Simulation summary

Task: estimate the ωB97X-D3(BJ) result for the homogeneous gas-phase protolytic reaction between AlH(CH₃)₂ and PH₃ producing Al(CH₃)₂(PH₂) and H₂.
Answer: r(Al–P) for the bond formed in the first product 2.32 angstrom, Mayer bond order of the new Al-P bond in the first product 1.06, Hirshfeld charge of Al in the first product 0.52 e, length of the new H-H bond in the second product 0.76 angstrom and order of the new H–H bond in the second reaction product from Mayer analysis 1.00

Task: estimate the B3LYP-D4/C-PCM result for INT2 for Al–P cleavage by HCl in the AlP cluster model AlCl₂(H₂O)-PH₂ in aqueous solution (3 further explicit waters, etchant at 1 mol/L, its parts already together, a path on which the metal first binds the new group; at this point: with the bond whole and a new group other than water on the metal).
Answer: r(Al–P_leaving) 2.547 angstrom